Calculated properties

RbLuCdTe3 (space group Cmcm), (041) surface
functional: r2SCAN+rVV10
surface energy γ: 0.41 J/m^2